Compound & Space group & Case & Functional & Result \\
\hline
BaTiGe3O9 & P-6c2 & - & TASK & calculated energy difference ΔEg between the smallest direct and fundamental band gaps in TASK 0.07 eV \\
Ca3Al3N5 & P-1 & - & HSE06 & calculated band-gap energy 3.85 eV \\
strontium metaborate (SrB2O4) & Pbcn & - & HSE06 & magnetization M 0.00 μB/atom \\
MgZn2Te3 & Cc & interstitial H & the study of a defect (r²SCAN+rVV10, against HSE06's band edges) & ΔHf of the defect at EF = E_VBM + Eg/2 in its most favorable growth limit 1.80 eV \\
Hf3AlC (010) & Cmcm & - & r2SCAN & energy of hydrogen adsorption with the regularized-restored SCAN (r²SCAN) functional -0.661 eV \\
HfMo2 (10-10) & P63/mmc & - & r2SCAN & specific surface energy 2.86 J/m² \\
PtAl5 & I4/mcm & - & r2SCAN & V/N 16.8 Å³/atom \\
Y2Co2Al (001) & Immm & - & r2SCAN & work function 2.21 eV \\